Simulation summary

Task: estimate the B3LYP-D4/C-PCM with no outer waters result for the uncharged aqueous species [MoO(C6H4O2)(OH)(H2O)] (distorted trigonal bipyramidal, doublet, ligand bound by 2 phenolic O; ligand, in any protonation state: catecholate).
Answer: shortest bond length from Mo to the ligand's phenolic O 1.966 Å, longest bond length from Mo to the ligand's phenolic O 1.978 Å, molybdenum–oxo bond distance 1.689 Å, Mo–OH bond length 1.932 Å and molybdenum–water bond length 2.130 Å